Calculated properties

## the reaction MoOCl4* + SiH3* → MoOCl3* + SiH3Cl* on Mo/Si-terminated tetragonal MoSi2(110)
rev-vdW-DF2 results
remark: this method missed its lab check; the barrier may be too low, as DFT didn't follow the whole path
ΔE‡ from the separately adsorbed reactants: 0.31 eV

## reaction NH* + O* → OH* + N* on Al/Rh-terminated RhAl(110)
rev-vdW-DF2 results
remark: this method missed its lab check
ΔE‡ from the separately adsorbed reactants: 2.03 eV

## the reaction cyclo[C(CHCH)CHCHCHCH]* + O* → cyclo[C(CHC)CHCHCHCH]* + OH* on Ru(0001)
RPBE//rev-vdW-DF2 results
ΔE‡ from the separately adsorbed reactants: 1.47 eV

## elementary step MoO(OH)* + H* → MoO* + H2O* on Mo(110)
RPBE//rev-vdW-DF2 results
remark: the saddle is only one stage's, and another may be higher; DFT didn't follow the whole path
ΔE‡ from the separately adsorbed reactants: 1.79 eV